formula  symmetry  system  theory  remark  thermoelectric power at 600 K and a carrier density of 1e+18 cm⁻³ [uV/K]  thermoelectric power at 600 K and a carrier density of 1e+19 cm⁻³ [uV/K]  thermoelectric power at 600 K and a carrier density of 1e+20 cm⁻³ [uV/K]  thermoelectric power at 600 K and a carrier density of 1e+21 cm⁻³ [uV/K]
Cu2Sr4O7  P21/c, #14  free carriers (electrons)  r2SCAN+SOC  The undoped crystal's own electrons and holes change the coefficient by 10 μV/K or more up to 10¹⁹ per cm³ at 900 K, and the second set's often at heavier doping and lower temperature too. Those values hang on the gap, and on giving electrons and holes the same relaxation time. r2SCAN usually makes a gap too narrow. HSE06 gives these bands a gap of 2.18 eV  -742  -546  -347  -150
MoCa3O6  R-3, #148  p-type transport  HSE06+SOC  The holes are so heavy that they may hop rather than move in bands, which the calculation assumes  827  628  430  232
Sn3Zn2O8  C2/m, #12  p-type transport  HSE06+SOC  -  821  622  424  230
MoAl2Sr3O9  P-3m1, #164  p-type transport  r2SCAN+SOC  -  765  568  374  205